{"compound": "initially clean Si(100)-p(2×2) with buckled dimers after adsorption of 8.5 F atoms per nm²", "system": "removal of one surface atom as SiF2(g), surface unit cell of 1.18 nm²", "method": "rev-vdW-DF2//r2SCAN+rVV10", "remark": "not checked against measurements; a rebuilt layer, which a real surface needn't reach; an upper bound", "energy cost of removal at the easiest site found, with any ligands abstracted from the surface [eV]": 2.64}